Simulation summary

- Ni3Ti-type TiPd$_{3}$: r2SCAN bulk modulus 198 GPa
- BaY$_{2}$PdO$_{5}$ in P4/mbm: HSEsol net magnetic moment 0.00 μB per atom
- Cd$_{4}$Se$_{3}$S in Pmm2: r²SCAN+rVV10 density 5.42 g/cm³, energy above competing phases 4 meV/atom, cohesive energy 2.80 eV/atom
- Sc$_{3}$Ga$_{5}$O$_{12}$ in Ia$\bar{3}$d: HSE06 electronic permittivity 3.90, lowest optical vibration at Γ 83 cm⁻¹, highest vibration at Γ, with the longitudinal shift 804 cm⁻¹
- Ca6MoO8 in Fm-3m, (100) surface: r2SCAN surface energy 0.80 J/m²
- Ca3SiO in Pnma, interstitial As: the study of a defect (r²SCAN, against HSE06's band edges) defect's formation energy in mid-gap, under the growth that favours it 2.57 eV, interstitial's formation energy in mid-gap, from its element -0.23 eV
- K$_{4}$Au$_{8}$Ga in C2/m, (10$\bar{1}$) surface plane: r2SCAN surface energy 0.52 J/m²
- ZrAl$_{4}$C$_{4}$ in P$\bar{3}$m1: PBEsol density 3.89 g/cm³, energy above competing phases 24 meV/atom, states at Fermi level 0.15 per eV per atom
- Cu$_{2}$ZnSiTe$_{4}$ in I$\bar{4}$2m: HSE06+D3 calculated band gap 1.18 eV [measured: band gap = 1.47 eV (tetragonal)]
- YbAgSn in P$\bar{6}$m2: r²SCAN+rVV10 shear modulus 40 GPa, Young's modulus 101 GPa
- NaInTe2 in Ibam: HSE06 calculated least direct gap 1.71 eV, density 5.08 g/cm³
- YHf$_{3}$N$_{4}$ in P6$_{3}$/mmc, (0001) surface plane: the study of adsorption in HSE06 (starting from r²SCAN's structures) adsorption energy of H by HSE06 -1.21 eV, adsorption energy of N by HSE06 -0.51 eV, adsorption energy of H less that of N by HSE06 -0.69 eV
- LaPd$_{3}$Sb$_{2}$ in C2/m, (201) surface plane: r2SCAN surface energy 0.98 J/m²
- La$_{4}$Si$_{3}$ in I$\bar{4}$3d: r²SCAN+rVV10 shear modulus 32 GPa, Young's modulus 80 GPa
- Ga$_{2}$SnTe in I$\bar{4}$2d, (110) surface plane: the study of adsorption in HSE06 (starting from r²SCAN's structures) adsorption energy of CO by HSE06 -0.19 eV
- K$_{2}$TeBr$_{2}$Cl$_{4}$ in P2$_{1}$/c, (100) surface plane: r²SCAN+rVV10 surface energy 0.19 J/m²
- Ba$_{2}$Ga in Pnma: vdW-DF3-opt2 volume 43.8 Å³ per atom
- KNd$_{2}$CuS$_{4}$ in Cmcm: DD-r²SCANH (remark: 4f levels left out) excess of the least direct gap over the band gap by DD-r2SCANH 0.12 eV
- Gd$_{4}$Sb$_{3}$ in I$\bar{4}$3d: r²SCAN+rVV10 largest atomic moment 7.37 μB, magnetisation 1.82 T, size of the spin polarisation at Fermi level 100 %, lead of parallel spins over the best other order 87 meV per magnetic atom
- Sn$_{3}$(P$_{2}$O$_{7}$)$_{2}$ in P2$_{1}$/c: HSE06 calculated least direct gap 4.98 eV, calculated band gap with spin-orbit coupling 4.92 eV, density 3.70 g/cm³, energy above competing phases 35 meV/atom
- tetragonal CdP$_{2}$: HSEsol net magnetic moment 0.00 μB per atom
- Ra$_{4}$Ti$_{3}$O$_{10}$ in Fmm2, (010) surface plane: r2SCAN surface energy 0.33 J/m²
- C$_{2}$N$_{2}$ in Pbca, (100) surface plane, atoms: as cut, against: Si: band alignment (HSE06, as a correction to r²SCAN+rVV10) barrier for electrons from silicon by HSE06 -0.26 eV, barrier for holes from silicon by HSE06 5.06 eV, limiting barrier from silicon by HSE06 -0.26 eV
- Gd$_{8}$Lu$_{7}$ScO$_{24}$ in P$\bar{1}$: r2SCAN (remark: the magnetic order is undecided) net magnetic moment 0.00 μB per atom
- hcp Y: r2SCAN bulk modulus 41 GPa [measured: bulk modulus = 41.2 GPa (298 K)]
- Cu$_{2}$MgSiSeS$_{3}$ in Pmn2$_{1}$: r²SCAN, averaged at 300 K, over all directions mean hole mass 1.34 mₑ
- YFeH4 in Cmcm, (010) surface: r2SCAN (remark: on (010), next to Fe, H and Y) barrier to splitting adsorbed H2 in r2SCAN 1.45 eV, barrier to splitting gaseous H2 in r2SCAN 1.327 eV, transition-state energy for splitting H2 in r2SCAN 1.33 eV
- Lu$_{3}$Pt$_{4}$ in R$\bar{3}$, (11$\bar{2}$0) surface plane: r2SCAN work function 4.17 eV
- BiInO3 in Pna21: r²SCAN (on a learned potential's structures, which DFT didn't relax again where its forces were small, with any size correction from that potential's own relaxations) migration barrier for O by vacancies along the easiest path 0.52 eV
- Ni$_{2}$FeSbO$_{6}$ in R3: r²SCAN+U (on a learned potential's structures, which DFT didn't relax again where its forces were small, with any size correction from that potential's own relaxations) (remark: here with no correction for the supercell's size) migration barrier for O by vacancies along the easiest path 1.38 eV
- tetragonal LaVO$_{4}$ in I4$_{1}$/amd: r2SCAN depth of the self-trapped hole's level 0.97 eV, hole self-trapping energy 0.397 eV
- K$_{2}$CdSnTe$_{4}$ in I$\bar{4}$2m: r2SCAN net magnetic moment 0.00 μB per atom